## KBr2ClO2 [C2]
r²SCAN results
electronic permittivity: 4.24
lowest optical vibration at Γ: -55 cm⁻¹
highest vibration at Γ, with the longitudinal shift: 881 cm⁻¹